Computed values

Compound & Case & Theory & Remark & Result \\
\hline
intermediate in the aqueous oxidation of Ga(OH)₂(H₂O)-AsH₂ (a cluster model of GaAs) by H₂O₂ at the Ga-As bond & 6 further explicit waters, etchant at 1 mol/L, multistep oxidation; at this point: with the bond whole and a new group other than water on the metal & B3LYP-D4/C-PCM & - & Ga–As distance to the leaving group 2.418 Å \\
CdTe & gold at the cadmium position, total magnetic moment 1 μB for q = 0 and 0 μB for q = -1 & HSE06 & such energies were too low in their lab check & vertical emission energy for radiative electron capture at charge state 0 1.03 eV; vertical electron photoionization energy of the defect in charge state -1 1.30 eV; vertical emission energy for radiative capture of a hole by the defect in charge state -1 0.22 eV; vertical hole photoionization energy of the defect in charge state 0 0.48 eV \\
CaMgSi₂O₆ in non-crystalline form & reaction Ca-O + H2 → Ca-H + H-O of one molecule with one Ca-O bond, one 2.36-Å bond chosen as typical, the Ca under attack bonded to 6 O, the departing O to 1 Si, 1 Mg and 1 Ca at 104° and 129° to that bond & r2SCAN on r2SCAN+rVV10 geometries & barely checked against measurements; a learned potential made the glass; probably about 0.2 eV too low, to judge by coupled cluster on molecules; the search is unsure in glasses with a metal; the attacked bond doesn't fully break & TS energy (relative to the isolated molecule and bare glass) 2.67 eV; E_act with respect to the molecule's most favorable state next to the bond 2.58 eV \\
V_O near the Al₂O₃/GaAs(001) interface (As-terminated GaAs) & 2.2 Å into the amorphous Al2O3 from interface 1, the upper As-terminated (001) face of GaAs against Al2O3, at a site bonded to 4 Al, Fermi level at the VBM of GaAs, against O2 molecules & HSE06 & one site in one model; includes a wider rearrangement of the stack; not checked against measurements & E^f (q = +1) 5.77 eV \\
reaction [Sn(C₂H₉N₂)(OH)(H₂O)₂]²⁺ ⇌ [Sn(C₂H₈N₂)(OH)]⁺ + 2 H₂O + H⁺ in aqueous solution & ligand, in any protonation state: ethylenediamine & r2SCAN-D4/SMD//B3LYP-D4 with 12 explicit outer waters & the same calculation in ωB97M-V/SMD missed its lab check; the method's mean absolute error on like measurements is 2.6 log units & −log Ka at 25 °C 3.6 \\
H-covered diamond(111) & neutral P atom on C's site, cell area 0.88 nm² & rev-vdW-DF2//r2SCAN+rVV10 & r2SCAN+rVV10 missed its lab check; a carrier lies partly on the slab's underside; a state is metallic, and so sensitive to the k-mesh & segregation energy from the eighth atomic layer to the top atomic layer (negative if favourable) -1.78 eV; segregation energy from the eighth atomic layer to the second atomic layer (negative if favourable) -0.92 eV; segregation energy from the eighth atomic layer to the third atomic layer (negative if favourable) -0.28 eV; segregation energy from the eighth atomic layer to the fourth atomic layer (negative if favourable) -0.11 eV; segregation energy from the eighth atomic layer to the top atomic layer, with that site's H gone to the gas as ½ H2 (negative if favourable) -3.73 eV \\
AlN & gallium at the aluminum position adjacent to lithium at the aluminum position, charge +1, spin 3/2, about Cs symmetry, nucleus: Al with 4 N at 1.87 to 1.89 Å, 3.81 Å from the atom with the most spin, mean of 2 alike & DD-PBE0 on HSE06 geometries & the isotropic part lacks core polarization & ²⁷Al Fermi contact coupling A_iso -8.77 MHz; ²⁷Al anisotropic hyperfine constant b (A∥ = a + 2b) 0.41 MHz \\
Si-N bond breaking in silicon nitride (modeled by the cluster Si(NHSiH₃)(NH₂)₂-NH₂) by an aqueous etchant of HF plus H₃PO₄ & 1 M pre-complexed etchant, +3 explicit H2O, associative route & r2SCAN-D4/SMD//B3LYP-D4 & this method missed its lab check & ΔG of the reactant complex vs. separated reactants (25 °C) -27.7 kJ mol⁻¹; Gibbs free energy of the first transition state (Si-O bond formation) relative to the separated reactants at 25 °C -6.5 kJ mol⁻¹; relative free energy ΔG of the adduct IM1 at 25 °C (separated reactants taken as zero) -83.6 kJ mol⁻¹; ΔG(separated reactants → TS2) for Si–F bond formation with transfer of H at 25 °C -13.9 kJ mol⁻¹; ΔG of the second intermediate vs. separated reactants (adduct, 25 °C) -93.0 kJ mol⁻¹; G(INT3, adduct) − G(separated reactants) at 25 °C -112.4 kJ mol⁻¹ \\